Calculated properties

Crystal; Space group; Method; γ_surf [J/m²]
C15 LaAl2 (111); -; r²SCAN; 1.15
Ni7Ga2O10 (10-1); No. 11; r²SCAN+U; 1.11